formula	symmetry	system	method	result
Zn$_5$CdS$_6$	R3, No. 146	-	r2SCAN	lattice constant a 6.695 Å; lattice constant c 18.98 Å
RuTi$_3$	Fm$\bar{3}$m, No. 225	Ti-site W (next to 4 Ru and 4 Ti), substituted fraction x = 1/24	r2SCAN	lattice constant a 6.307 Å; mean distance from the doped site to its 8 nearest neighbours 2.708 Å; change in volume per atom -0.306 %
Ga$_7$Cu$_2$Y$_3$	C2/m, No. 12	Ga-site Zn (7-fold site), substituted fraction x = 1/21	r2SCAN	lattice constant a 9.383 Å; lattice constant b 5.407 Å; lattice constant c 8.937 Å; mean distance from the doped site to its 7 nearest neighbours 2.624 Å; change in volume per atom -0.098 %
Ag$_7$Pd$_3$	P$\bar{1}$, No. 2	Ag-site Pt (site 3 of 4), substituted fraction x = 1/21	r2SCAN	lattice constant a 4.063 Å; lattice constant b 5.689 Å; lattice constant c 7.516 Å; mean distance from the doped site to its 12 nearest neighbours 2.832 Å; change in volume per atom -0.466 %
Ga2In2As3Sb	Cmm2	-	r2SCAN	lattice constant a 8.496 Å; lattice constant b 8.452 Å; lattice constant c 6.045 Å; density 5.475 g/cm³; mean distance to the nearest neighbour 2.554 Å; mean distance from In to its 4 nearest neighbours 2.673 Å
LuCaNaH$_6$	P$\bar{6}$, No. 174	-	HSE06	lattice constant a 5.767 Å; lattice constant c 3.401 Å
Nb$_2$Zr$_4$C$_3$N$_3$	C2/m, No. 12	Zr-site W, substituted fraction x = 1/12	r2SCAN	lattice constant a 5.619 Å; lattice constant b 9.654 Å; lattice constant c 5.597 Å; mean distance from the doped site to its 6 nearest neighbours 2.252 Å; change in volume per atom -1.072 %
PdS	P4$_2$/mmc, No. 131	-	r2SCAN	lattice constant a 3.498 Å; lattice constant c 6.165 Å
IrCa$_4$O$_6$	R$\bar{3}$c, No. 167	Ca-site La (8-fold site), substituted fraction x = 1/16	r2SCAN	lattice constant a 9.376 Å; lattice constant c 11.18 Å; mean distance from the doped site to its 8 nearest neighbours 2.539 Å; change in volume per atom 1.150 %
davemaoite (CaSiO$_3$)	Pm$\bar{3}$m, No. 221	Si-site vanadium, substituted fraction x = 1/8	r2SCAN	lattice constant a 3.601 Å; mean distance from the doped site to its 6 nearest neighbours 1.883 Å; change in volume per atom 2.558 %
LaTi3O7	P21/m	Cl substituting for O (site 5 of 7), 1 in 28	r2SCAN	lattice constant a 6.454 Å; lattice constant b 3.951 Å; lattice constant c 10.51 Å; mean distance from the doped site to its 3 nearest neighbours 2.423 Å; change in volume per atom 2.292 %
orthorhombic NbKO$_3$	-	K-site Cs, substituted fraction x = 1/6	r2SCAN	lattice constant a 3.972 Å; lattice constant b 5.782 Å; lattice constant c 5.823 Å; mean distance from the doped site to its 12 nearest neighbours 2.920 Å; change in volume per atom 2.760 %